Computed values

Q: What does r2SCAN0 give for Hf7Sn8VF48 (space group I4/mmm)?
A: The density is 3.97 g/cm³ and the energy above competing phases is 100 meV/atom.

Task: estimate the DFT-HSE06 result for ZnMnSi2O6 (space group C2/c).
Answer: volume 11.7 Å³/atom